DFT results

TiSi2 [Fddd], diffusion of interstitial H / PBEsol on rescaled r2SCAN geometries (remark: not checked against measurements) / Em (3D diffusion, without ZPE): 0.48 eV / activation energy for three-dimensional migration including r2SCAN zero-point energy: 0.45 eV
gaseous NbO2, name: niobium dioxide / ωB97M-V//ωB97X-D3(BJ) (remark: not checked against measurements) / vertical ionization energy: 7.84 eV
amorphous InGaZnO4, Zn atom (with a share of the trapped electrons; neighbours O at 1.89, 1.98 and 2.00 Å; nearest metal In at 2.68 Å; 2.27 Å from the defect) at an O vacancy holding one H (charge -1; as H on metal; the missing O was bonded to 1 In, 1 Ga and 2 Zn; nearest metals Ga at 2.0 Å, In at 2.1 Å, Zn at 2.3 Å, Zn at 2.4 Å and In at 3.6 Å) / HSE06 ΔSCF on r2SCAN geometries (remark: not checked against measurements; a learned potential made the glass; it may ionize in a larger cell; metals trap two of the electrons, and in HSE06 such forms are almost never as stable as charge +1; without the cell's charged background, about 0.2 eV higher per unit of positive charge) / ΔEB(Zn 2p) with respect to the pristine-film Zn average: -0.54 eV
Ni solute at the Rh Σ5(210)[001] STGB (fcc), 1.24 solute atoms per nm² / GGA-PBEsol (remark: the same calculation in r2SCAN missed its lab check) / ΔE_seg of the lowest-energy segregation site vs. the most stable bulk Rh site (negative = favourable): -0.25 eV
the gas-phase reaction [ZnH(SH)]2 → 2 ZnH(SH) / a collision-limit estimate on CCSD(T)//PBE0-D3(BJ) (remark: not checked against measurements) / upper bound on log10(k∞/s⁻¹) at 200 °C: 7.8 / upper bound on log10(k∞/s⁻¹) at 300 °C: 9.5 / upper bound on log10(k∞/s⁻¹) at 400 °C: 10.7
gas-phase reaction AlMe2(NMe2) → AlHMe2 + MeN=CH2 / transition-state theory on PBE0-D3(BJ) (remark: not checked against measurements; the saddle lies below the separated products) / decadic logarithm of k∞ in s⁻¹ at a temperature of 200 °C: -4.5 / decadic logarithm of k∞ in s⁻¹ at a temperature of 300 °C: -1.4 / decadic logarithm of k∞ in s⁻¹ at a temperature of 400 °C: 0.9
Pca2₁ Hf0.5Zr0.5O2 with Lu on 6.25% and Ta on 6.25% of the cation sites, stress-free, one quasi-random Hf14Zr14Lu2Ta2O64 cell, uniform polarization reversal with the polar and spacer layers swapping roles / r²SCAN (remark: the same calculation in r2SCAN+rVV10 missed its lab check; another path to the same state is lower; real films switch at far lower fields) / homogeneous-switching coercive field from the path's steepest slope, forward: 12.2 MV/cm / ideal coercive field from the steepest point of the switching energy profile, backward: 12.0 MV/cm
hydroxylated α-Al2O3(0001), with 15.3 bridging OH per nm², Ti atom (bonded to 4 O, and to O of the surface) of intact adsorbed Ti(OiPr)4, coverage 0.73 per nm² / r2SCAN ΔSCF on r2SCAN+rVV10 geometries (remark: not checked against measurements; less sure for a transition metal in a compound) / initial-state part of the Ti 2p3/2 shift (relative to Ti bonded to 4 O in gaseous Ti(OiPr)4): 0.68 eV
amorphous indium gallium zinc oxide with an atomic ratio of In:Ga:Zn = 1:1:2, In atom (with a share of the trapped electrons; neighbours O at 2.17, 2.18 and 2.28 Å; nearest metal Zn at 2.75 Å; 3.66 Å from the defect) at interstitial H (charge -1; as a hydroxyl; nearest metals Zn at 2.5 Å, Zn at 2.5 Å, Zn at 2.6 Å, Ga at 2.7 Å and In at 2.8 Å) / HSE06 ΔSCF on r2SCAN geometries (remark: not checked against measurements; a learned potential made the glass; metals trap two of the electrons, and in HSE06 such forms are almost never as stable as charge +1; includes a lasting rearrangement of the glass; without the cell's charged background, about 0.2 eV higher per unit of positive charge) / ΔEB(In 3d) with respect to the pristine-film In average: 0.00 eV
gaseous WOCl2, name: dichlorooxotungsten / CCSD(T)//ωB97X-D3(BJ) (remark: not checked against measurements; a ground state's spin is unsure) / vertical ionization energy: 8.91 eV / adiabatic ionization energy: 8.69 eV / vertical electron affinity EA_v: 1.97 eV / adiabatic electron affinity Eea: 2.05 eV
the reactant complex of the gas-phase reaction Al(CH3)3 + cyclo[OSiH2OSiH2] → Al(OSiH2OSiH2CH3)(CH3)2, singlet; second reactant: a molecular model of a siloxane ring of two Si; surface modeled: silica / PBE0-D3(BJ)//ωB97X-D3(BJ) (remark: not checked against measurements) / ΔH(298 K) relative to separated reactants: -78.8 kJ mol⁻¹
amorphous indium gallium zinc oxide with an atomic ratio of In:Ga:Zn = 3:1:1, O atom (neighbours Ga at 1.91 Å (which has 5 O), Zn at 1.98 Å (4 O), Zn at 2.06 Å (5 O), In at 2.08 Å (6 O); 3.38 Å from the defect) at an O vacancy (charge 0; the missing O was bonded to 2 In and 1 Zn; nearest metals In at 1.7 Å, Zn at 1.8 Å, In at 1.9 Å, In at 3.3 Å and Zn at 3.3 Å), 1 eV broadening, energy scale calibrated to ZnO's measured peak / r2SCAN with half a core hole (remark: not checked against measurements; a learned potential made the glass; it may ionize in a larger cell; includes a lasting rearrangement of the glass) / maximum cross-section σ_max of the 1st of 2 O K-edge absorption peaks: 1.18 Mb / O K-edge absorption cross section at the 2nd of 2 peaks: 1.24 Mb
dissociative (e,2e) reaction of gas-phase CCl2I leading to neutral CClI and the Cl⁺ ion / B2GP-PLYP-D3(BJ)//ωB97X-D3(BJ) (remark: not checked against measurements) / thermodynamic threshold (T = 0 K): 15.92 eV
C-for-Si substitution in the near-interface region of SiO2 on polar-oriented 4H-SiC, 3.2 Å into the 4H-SiC from interface 1, the Si face, (0001), of 4H-SiC against SiO2, at a site bonded to 4 C / HSE (remark: one site in one model) / net spin moment of the cell at charge +1: 1 μB / nearest-neighbor distance of the C atom, to C, charge state +1: 1.522 Å / atomic charge of C in the intrinsic atomic orbital basis, charge state +1: 0.21 e / largest Hirshfeld atomic magnetic moment, on C, in charge state +1: 0.59 μB
free-standing (001) slab of polar orthorhombic (Pca21) Hf0.5Zr0.5O2 with 2 cation layers, polar axis c, Hf and Zr in alternate planes, with 1 × (OH⁻ added on the positive face and H⁺ added on the negative face) per 26 Å² cell / one-shot HSE06 on r2SCAN+rVV10 orbitals and geometries (remark: not checked against measurements; it may have no barrier to the lower form; only metastable) / specific surface energy (mean of both faces, relative to the crystal and free H2O at 0 K): 1.08 J/m² / total energy referenced to the bulk monoclinic (P21/c) crystal and isolated H2O molecules at T = 0 K: 960.4 meV per cation
amorphous In-Zn-O with In:Zn = 1:2, O atom (bonded to 4 In; 3.11 Å from the defect) at interstitial H (charge -1; as a hydroxyl; nearest metals Zn at 2.4 Å, Zn at 2.5 Å, In at 2.6 Å, In at 2.6 Å and In at 2.8 Å) / HSE06 on r2SCAN geometries (remark: such values missed their lab check; a learned potential made the glass; it may ionize in a larger cell; metals trap two of the electrons, and in HSE06 such forms are almost never as stable as charge +1; includes a lasting rearrangement of the glass) / ¹⁷O QCC (C_Q): 4.42 MHz
Zn–Zr pair (neutral atoms, isolated), lowest electronic state found, head-on collision, by centre-of-mass energy / scalar-relativistic ωB97M-V (remark: not checked against measurements) / internuclear separation at closest approach for E = 1 eV: 2.204 Å / internuclear separation at closest approach for E = 3 eV: 1.962 Å / internuclear separation at closest approach for E = 10 eV: 1.647 Å / internuclear separation at closest approach for E = 30 eV: 1.353 Å / internuclear separation at closest approach for E = 100 eV: 1.059 Å / internuclear separation at closest approach for E = 300 eV: 0.820 Å
baddeleyite-type (P21/c) HfO2 with 6.25% of O sites left empty and no charge compensation of the vacancies, stress-free, Hf32O60 cell / HSE (remark: not checked against measurements) / minimum pseudocubic lattice parameter: 5.119 Å / intermediate axis length of the pseudocubic unit cell: 5.173 Å / largest of the three pseudocubic cell lengths: 5.276 Å
one Rh atom on free-standing pristine graphene, at 6% biaxial tension, where it lands, in a periodic sheet of 72 atoms / r2SCAN+rVV10 / work function on the side with the atom: 4.36 eV
gas-phase reaction TaO(OMe)3 → TaO(OMe)2 + OMe / a collision-limit estimate on ωB97M-V//PBE0-D3(BJ) (remark: not checked against measurements) / upper bound on log10(k∞/s⁻¹) at 200 °C: -32.3 / upper bound on log10(k∞/s⁻¹) at 300 °C: -23.2 / upper bound on log10(k∞/s⁻¹) at 400 °C: -16.9
bare Cu2O(111) surface, ordered monolayer of the sulfonic acid C18H38O3S (R-SO3H → RSO3* + H*, R = octadecyl, H* on a surface anion), 4.84 molecules per nm², 3 per cell / optB88-vdW on rev-vdW-DF2 geometries (remark: this kind of calculation missed its lab check; such changes were mostly too negative; a non-stoichiometric surface may be more stable; not every molecule is bonded to the surface; protons moved, so the layer isn't quite the equation's product; includes a rearrangement of the surface) / work function change upon coating (vacuum level shift, no band bending): -1.44 eV
gaseous Sb(iBu)3 / PBE0-D3(BJ) / molecular dipole: 0.84 D / HOMO eigenvalue: -6.07 eV / calculated energy difference between the LUMO and the HOMO: 5.86 eV / ZPVE: 958.4 kJ mol⁻¹ / absolute entropy at 298 K (standard state): 585 J/(mol K) / ω of the strongest IR band (harmonic): 3109 cm⁻¹
hydroxylated α-cristobalite SiO2(101) (single silanols, 4.9 OH/nm²), O atom (bonded to W) of intact adsorbed WOF4, coverage 0.61 per nm² / HSE06 ΔSCF on r2SCAN+rVV10 geometries (remark: not checked against measurements) / O 1s core-level shift (CLS) from the line of O bound to W in gas-phase WOF4: -1.42 eV
dissociation of gaseous Zn(CF3)2 into Zn(CF3) and CF3 / B2GP-PLYP-D3(BJ)//ωB97X-D3(BJ) (remark: not checked against measurements) / bond dissociation energy D_0: 2.96 eV